1. gallium(III) sulfide (space group R$\bar{3}$m): r2SCAN+SOC hole-band spin splitting 0.00 meV, valence-band linear Rashba/Dresselhaus spin-splitting coefficient 0.00 eV Å, spin splitting of the conduction band 0.00 meV, conduction band spin splitting parameter α$_{c}$ 0.00 eV Å
2. Rb$_{4}$CaPu$_{3}$O$_{12}$ (space group Im$\bar{3}$m): r2SCAN+U nearest-neighbour bond length d(Pu–O) 1.92 Å, nearest-neighbour bond length d(Ca–O) 2.38 Å, nearest-neighbour bond length d(Rb–O) 3.05 Å
3. LaCo$_{4}$Sn$_{12}$ (space group Im$\bar{3}$): DFT-r2SCAN volume 22.9 Å^3/atom
4. Cr$_{2}$MnGeN (space group I4/mcm): DFT-r2SCAN avg. Im ε$_{inter}$ for λ from 800 to 2500 nm 24